DFT results

amorphous indium gallium zinc oxide with an atomic ratio of In:Ga:Zn = 3:1:2, H atom (neighbours Zn at 1.75 Å (which has 4 O), Zn at 1.90 Å (4 O); nearest O at 2.20 and 2.38 Å) with the most spin in its sphere at interstitial H (charge 0; as H on metal; nearest metals Zn at 1.7 Å, Zn at 1.9 Å, In at 2.7 Å, Ga at 3.1 Å and In at 3.3 Å)
functional: HSE06 on r2SCAN geometries
remark: a learned potential made the glass; the structure isn't a minimum in HSE06; this form is never the stable one in HSE06
isotropic ¹H hyperfine coupling: 899 MHz
principal ¹H hyperfine value (smallest in size): 895 MHz
principal ¹H hyperfine value (middle in size): 899 MHz
principal ¹H hyperfine value (largest in size): 902 MHz

the reaction Ru(acac)2(CO)2* → Ru(acac)(CO)2* + acac* on Ru(0001) precovered with 7.5 H per nm², 1.59 nm² cell, acac: acetylacetonate
functional: optB88-vdW//rev-vdW-DF2
remark: the same calculation in rev-vdW-DF2 missed its lab check on clean surfaces' barriers; any barrier to entering the layer is left out; the saddle is mainly another motion than the bond's breaking
energy of the transition state relative to the gas-phase reactant: -1.83 eV

rhenium at the coincidence-lattice interface of molybdenum (110) with the tantalum-terminated (0001) face of WC-type TaN, one solute per 1.05 nm² of interface, lattice-matched at 15:14 surface cells with a 0.4° twist, mismatch strain of 1.4% and -0.7% taken up by TaN
functional: r2SCAN meta-GGA
remark: not checked against measurements; an idealized interface, with no sites tried inside the TaN; the host has moments that may be an artifact
free-surface segregation energy from a substitutional site in bulk Mo (negative if bound) (solute on the Mo fracture surface): -0.01 eV

amorphous InGaZnO4 (cooled at 3 K/ps), In atom (bonded to 5 O; 2.65 Å from the defect) at interstitial H (charge -1; as a hydroxyl; nearest metals Ga at 2.4 Å, In at 2.7 Å, Ga at 2.7 Å, In at 2.9 Å and Ga at 3.2 Å)
functional: r2SCAN meta-GGA
remark: not checked against measurements; a learned potential made the glass; it may ionize in a larger cell; metals trap two of the electrons, and in HSE06 such forms are almost never as stable as charge +1; without the cell's charged background, about 0.2 eV higher per unit of positive charge; with the core hole its sign may differ
initial-state In 1s binding-energy shift (relative to its element's mean in the defect-free film): 0.05 eV
initial-state In 1s binding-energy shift (relative to the same atom without the defect): 0.01 eV